* rhombohedral CoNiGeSi<sub>3</sub>(11-20) surface (R3m, no. 160), 5.8 Å slab: DFT-LDA theoretical band gap 0.00 eV
* fcc Ti(001) surface, 6.2 Å slab: MEAM (force field) surface energy 2.51 J/m2 [experiment: Ti (phase not stated): mean surface energy 1.69 J/m² (solid-vapor, at the melting point)]
* FeB-type TiSi(001) surface, 5.0 Å slab: DFT-LDA (remark: doubtful: it includes the strain energy of another functional's geometry) surface energy 2.75 J/m2
* alpha-quartz GeO2 (P3221), (0001) surface, 9.5 Å film: DFT (PBE) electron affinity 4.91 eV
* fcc Cu(001) surface, 3.6 Å slab: DFT (PBEsol) work function 4.77 eV [experiment: work function 4.6 eV (single crystal, (001) face)]
* monoclinic Cs<sub>2</sub>AgCuO<sub>2</sub> (C2/m, no. 12): revPBE electron effective mass 1.08 m_e
* tetragonal Al<sub>2</sub>PAs (P-4m2, no. 115), germanium replacing phosphorus (Ge<sub>P</sub>), dopant: Ge, 12.5%: DFT (PBE) (remark: doubtful) net spin moment of the cell 0.234 μB, largest spin moment on one atom 0.029 μB
* monoclinic In<sub>5</sub>GaSe<sub>5</sub>S (Cm, no. 8), 2D form, 2-layer stack: PBE+D3(BJ) electron effective mass 0.16 m_e
* rutile SnO<sub>2</sub>(110) surface (P4<sub>2</sub>/mnm, no. 136), 10.1 Å slab: r2SCAN meta-GGA mean distance to the nearest neighbour 2.023 Å, distance between the film's outermost nuclei 9.387 Å, shortest distance between two atoms 1.987 Å
* monoclinic ScYO<sub>3</sub> (C2/m, no. 12), neutral yttrium vacancy (V<sub>Y</sub>), 30 atoms/cell: DFT (PBE) theoretical widest gap near the Fermi level 3.316 eV, theoretical gap between filled and empty levels 0.046 eV [experiment: ScYO3 (amorphous): band gap 6.0 eV (film)]
* monoclinic BiSbSeTe<sub>2</sub> (Pm, no. 6): PBE+D3(BJ) lattice constant a 7.372 Å, lattice constant b 4.249 Å, lattice constant c 10.09 Å, density 7.205 g/cm³, mean distance to the nearest neighbour 2.970 Å, β of the conventional cell 104.1 °
* L10 NiAu(110) surface, 8.3 Å slab: DFT (PBE) work function 5.10 eV
* tetragonal VRuN (I-4m2, no. 119): r2SCAN meta-GGA (remark: doubtful: it includes the strain energy of another functional's geometry) formation energy -0.40 eV/atom
* rhombohedral MgOsO<sub>3</sub> (R-3c, no. 167): AM05 formation energy -1.44 eV/atom
* trigonal TaNbSSe<sub>3</sub> (P3m1, no. 156): vdW-DF-C09 (remark: doubtful) density of states within about 0.4 eV of the Fermi level 0.686 states/eV per atom
* rhombohedral CdZnS<sub>2</sub>(11-20) surface (R3m, no. 160), 8.0 Å slab: WC theoretical band gap 2.14 eV
* orthorhombic RuB<sub>2</sub> (Pmmn, no. 59), neutral boron self-interstitial (B<sub>i</sub>), 24-site supercell, μ_B at the B-rich limit: revTPSS (remark: doubtful: it includes the strain energy of another functional's geometry) formation energy 2.63 eV
* SnSe<sub>2</sub>, neutral selenium-on-tin antisite (Se<sub>Sn</sub>) in a sheet, 36 atoms/cell: HSE06 hybrid DFT electron affinity 5.15 eV
* monoclinic W<sub>3</sub>S<sub>4</sub>Se<sub>2</sub> (Cm, no. 8): RPBE electron effective mass 0.54 m_e
* orthorhombic PtGe(100) surface, 5.7 Å slab: DFT (PBEsol) work function 5.03 eV
* L11 NiCu(10-10) surface (R-3m, no. 166), 6.4 Å slab: PET-OMat-S (machine-learned potential) surface energy 2.08 J/m2
* CuPt-ordered GaAlAs<sub>2</sub>(11-20) surface, 8.0 Å slab: BLYP ionization potential 4.87 eV
* Ni2GeSi (Pmn21): PET-OMat-S (machine-learned potential) lowest optical phonon at the zone centre (negative if imaginary) 122.8 cm⁻¹
* triclinic MnSb<sub>2</sub>F<sub>12</sub> (P-1, no. 2): HSE06 hybrid DFT largest spin moment on one atom 4.282 μB